HSE run on NbCl₄ (#12) finished: calculated least direct gap = 2.05 eV
r²SCAN run on CoNi12Ga2Sb (I4/mmm), (101) surface finished: surface energy = 1.95 J/m²